Computed values

When monoclinic WV4O13 (Pm, monoclinic) is calculated with HSE, the calculated energy band gap is 2.68 eV.

We ran HSE on cubic AlN (Fm-3m, cubic) and found that its calculated energy band gap is 6.14 eV. When AlN (phase not stated) is measured, the band gap is 6.2 eV (extrapolated to 0 K, Varshni fit).

When tetragonal La2PbS4 (I-42d, tetragonal) is calculated with HSE, the calculated energy band gap is 2.78 eV.

We ran HSE on CsRb(N3)2 (P4/mbm) and found that its calculated energy band gap is 5.26 eV.

We ran vdW-DF3-opt2 on rhombohedral CuLi4H3 (R-3m, rhombohedral) and found that its calculated energy band gap is 0.00 eV.

When trigonal HgBaNa2Sb2 (P3m1, trigonal) is calculated with r²SCAN, the calculated energy band gap is 0.00 eV.

When orthorhombic CdBaO2 (Cmcm, orthorhombic) is calculated with G0W0 with spin-orbit coupling, the calculated energy band gap is 2.71 eV.

When CH3NH3F (R3m) is calculated with r2SCAN+rVV10, the calculated energy band gap is 6.64 eV.

We ran HSE on orthorhombic CaLaO4B (Pmm2, orthorhombic) and found that its calculated energy band gap is 2.96 eV.

When orthorhombic PbO (Pnma, orthorhombic) is calculated with HSE, the calculated energy band gap is 2.55 eV. As measured, PbO (phase not stated) has a band gap of 2.8 eV.

We ran r2SCAN+rVV10 on tetragonal Cs2Br5F (P4mm, tetragonal) and found that its calculated energy band gap is 1.59 eV.

We ran HSE on orthorhombic TaO2I (Cmcm, orthorhombic) and found that its calculated energy band gap is 1.77 eV.